The (11-20) surface of In3AlAs4 (P3m1) (10.5 Å film) was studied in HSE06, where its average distance from each atom to its closest neighbor equals 2.554 angstrom, its extent of the slab's atomic coordinates along the surface normal equals 9.115 angstrom and its closest atom–atom distance equals 2.408 angstrom.
Within HSE06, cubic intermetallic Ti₆PtAu (#200) is found to have a D(E) averaged from about 0.4 eV below to about 0.4 eV above EF of 0.764 states/eV per atom.
Within rev-vdW-DF2, tetragonal intermetallic TaPd₂Cu (#123) is found to have a D(E) averaged from about 0.2 eV below to about 0.2 eV above EF of 0.586 states/eV per atom and a mean Fermi velocity ⟨vF⟩ of 4.597 10⁵ m/s.
A Mo_Sn center in hexagonal intermetallic Cu₃Sn (#194) (substituted fraction x = 1/6) was studied in PBEsol, where its D(E) averaged from about 0.4 eV below to about 0.4 eV above EF equals 0.397 states/eV per atom.
A Ca_Co center in delafossite CoPdO₂ (#166) (substituted fraction x = 1/7) was studied in PBEsol (remark: doubtful), where its D(E) averaged from about 0.4 eV below to about 0.4 eV above EF equals 0.515 states/eV per atom.
Within r2SCAN, orthorhombic zirconium molybdenum silicide ZrMoSi (#62) is found to have a unit-cell edge length a of 6.981 angstrom, a unit cell dimension b of 3.528 angstrom and a unit cell dimension c of 8.221 angstrom.
Within PBEsol, Tl substituting for In in InGeI3 (Cmcm) (1 in 6) is found to have a theoretical largest energy gap near the Fermi level of 1.367 eV and a theoretical HOMO-LUMO gap of 1.367 eV.
A Va_P⁰ center in cubic magnesium copper phosphide MgCuP (#216) (simulation box of 24 atoms) was studied in r2SCAN, where its mean outward displacement of first-shell atoms from the defect site equals -0.076 angstrom and its max. displacement of host atoms equals 0.435 angstrom.
Within PBEsol, the (001) rock salt yttrium monoselenide surface (film thickness 14.2 Å) is found to have a work function φ of 2.8 eV.
Within HSE06, the (100) orthorhombic LaCN₂F surface (#63) (film thickness 3.8 Å) (remark: doubtful) is found to have a theoretical band gap of 4.4 eV.
Within HSE06, the (100) monoclinic NbZrNO₃ surface (#4) (film thickness 10.0 Å) is found to have a theoretical minimum direct energy gap of 3.909 eV.
A Fe_Ga center (next to 1 In, 1 S and 2 Se) in a sheet of Ga₃InSe₃S (substituted fraction x = 1/12) was studied in PBEsol, where its substitutional energy equals 1.9 eV.
Within PBEsol, an Y_Mo center in A15 SnMo₃ (substituted fraction x = 1/24) is found to have a substitutional energy of 0.4 eV.
trigonal hafnium tungsten nitride HfWN (#156) was studied in PBEsol, where its volume per atom equals 13 Å³ per atom.
the (101) tetragonal calcium iron carbide CaFeC surface (#129) (film thickness 12.6 Å) was studied in HSE12s, where its theoretical band gap equals 0.0 eV.
A N_C center (site 2 of 8) in monoclinic WSi₇C₈ (#6) (substituted fraction x = 1/16) was studied in HSE06 (remark: doubtful: it includes the strain energy of another functional's geometry), where its substitutional energy equals -0.3 eV.
Within r2SCAN, a Hg_In center (11-fold site) in trigonal intermetallic Pt₂In₃ (#164) (substituted fraction x = 1/18) is found to have a D(E) averaged from about 0.4 eV below to about 0.4 eV above EF of 0.233 states/eV per atom.
Within HSE06, an In_Si center in tetragonal dihafnium silicide (#140) (substituted fraction x = 1/8) is found to have a substitutional energy of 2.5 eV.
Within r2SCAN, HfMoN2 (P-6m2) is found to have a unit-cell edge length a of 3.620 angstrom and a unit cell dimension c of 4.438 angstrom.
A Va_In⁰ center in tetragonal intermetallic Hf₉In₂Al (#123) (24-site supercell, all Δμ = 0 relative to the elemental phases) was studied in r2SCAN, where its E_form equals 3.8 eV.
orthorhombic intermetallic Ta₂Ru₅Rh (#38) was studied in HSE06, where its formation energy equals -0.4 eV per atom.
Within r2SCAN+D3(BJ), a Si_Ga center (site 2 of 3) in triclinic Ga₃In₅Se₇S (#1) (substituted fraction x = 1/6) is found to have a unit-cell edge length a of 3.942 angstrom, a unit cell dimension b of 6.726 angstrom, a unit cell dimension c of 16.92 angstrom, an average distance from the impurity site to the 4 nearest atoms of 2.440 angstrom and a ΔV/V (per-atom volumes) of 0.050 %.
Within PBEsol, the (001) surface of BaInAs (Pnma) (9.5 Å film) is found to have a surface formation energy of 0.5 J m⁻².
the (100) tetragonal intermetallic Ir₃RhAl₄ surface (#139) (film thickness 4.2 Å) was studied in HSE06, where its theoretical band gap equals 0.0 eV.
Within r2SCAN+D3(BJ), a sheet of Cu2STe (P4mm) (2 layers) (remark: doubtful) is found to have a work function φ of 6.4 eV.
rhombohedral intermetallic Au₃Al₂ (#166) was studied in PBEsol, where its formation energy equals -0.3 eV per atom.
Within HSE06, an In_B center in wurtzite boron nitride (substituted fraction x = 1/36) is found to have a substitutional energy of 10.2 eV.
the (100) tetragonal In₅N₂P₂Sb surface (#119) (film thickness 5.9 Å) was studied in HSE06, where its theoretical band gap equals 0.0 eV.
A free-standing 2D crystal of hafnium zirconium titanium telluride Hf₂ZrTiTe₈ was studied in HSE06, where its work function φ equals 4.8 eV.
Within HSE06, orthorhombic zinc diphosphide (#33) is found to have a unit-cell edge length a of 9.299 angstrom, a unit cell dimension b of 5.136 angstrom, a unit cell dimension c of 5.023 angstrom, a ρ_calc of 3.525 g cm⁻³, an average distance from each atom to its closest neighbor of 2.238 angstrom and a closest atom–atom distance of 2.171 angstrom. In experiments on ZnP2 (phase not stated), the density is 3.51 g/cm³.
Within HSE06, the (010) orthorhombic intermetallic Ca₃Zn₄ surface (#71) (film thickness 8.8 Å) is found to have a theoretical band gap of 0.0 eV.
A Va_In⁰ center (next to 4 Te) in triclinic In₂AgTe₃I (#1) (28-site supercell, all Δμ = 0 relative to the elemental phases) was studied in MACE-MPA-0 (machine-learned potential), where its E_form equals 2.1 eV.